[BEEF-vdW] intermetallic LuNi₄Cd (space group F4̄3m): near-Fermi-level density of states (DOS, window half-width ≈ 0.4 eV) = 0.846 states/eV per atom
[r2SCAN+SOC] La₄GePTe₂ (space group P2/m), neutral V_La defect (next to 1 Ge, 2 P and 3 Te), supercell of 32 atoms: near-Fermi-level density of states (DOS, window half-width ≈ 0.4 eV) = 0.208 states/eV per atom
[PBEsol] intermetallic Rh₂PtSn (space group P4/mmm): near-Fermi-level density of states (DOS, window half-width ≈ 0.4 eV) = 0.839 states/eV per atom
[DD-RSH-CAM] magnesium cadmium zinc selenide MgCd₂Zn₃Se₆ (space group P3m1): computed largest gap near EF = 2.367 eV, computed ε(lowest unoccupied) − ε(highest occupied) = 2.367 eV
[optB88-vdW] Sc5PS4 (space group Immm), (001) surface, 9.1 Å film: E_vac − EF = 2.88 eV
[optPBE-vdW] barium palladium sulfide BaPdS₂ (space group Cmcm): cell volume per atom = 26.1 A^3/atom
[HSE06] Ti4Co7Ge6 (space group Im-3m), Sc substituting for Ti, 1 in 8: near-Fermi-level density of states (DOS, window half-width ≈ 0.4 eV) = 0.524 states/eV per atom
[HSE06] 6H-BaFeO3 (space group P63/mmc), Cl substituting for Fe (site 2 of 2), 1 in 6: near-Fermi-level density of states (DOS, window half-width ≈ 0.4 eV) = 0.000 states/eV per atom, net spin magnetisation per cell = 21 Bohr magnetons, highest spin magnetic moment among all atomic sites = 4.141 Bohr magnetons